GaSb/Al0.9375Ga0.0625As0.125Sb0.875 heterostructure on a (001) GaSb substrate by HSE06 + spin-orbit coupling -> barrier height for electrons going from GaSb to Al0.9375Ga0.0625As0.125Sb0.875 0.401 eV, barrier height for holes going from GaSb to Al0.9375Ga0.0625As0.125Sb0.875 0.487 eV, calculated energy gap of GaSb 0.589 eV, calculated energy gap of Al0.9375Ga0.0625As0.125Sb0.875 1.478 eV
BaSiF6(11-20) [R-3m] covered by RbTmO2(0001) [R-3m] by r2SCAN+rVV10 -> work of separation W_sep 0.21 J/m², shortest nearest-neighbor distance across the interface 2.90 Å, dipole-induced potential shift at the interface -0.12 eV